Calculated properties

crystal; case; method; remark; ΔBE(Co 2p3/2) vs. the substrate peak [eV]
bare Co(0001); "surface Co atom (bonded to 9 Co, and to Cl of the adsorbate; 0.1 Å above the adsorbate-free surface's top heavy atom; one of 7 alike) beside the adsorbed product of the step MoOCl4 → MoOCl3* + Cl*, coverage 1.19 per nm²"; RPBE ΔSCF on r2SCAN+rVV10 geometries; "its lab check passed, but had no case like this; the product may have lower forms; about the mean of a spin-split line"; -0.21